Calculated properties

formula  case  method  closest aluminum–selenium distance, charge state +3 [Å]
B1 lead selenide  Al_i  DD-RSH-CAM  2.41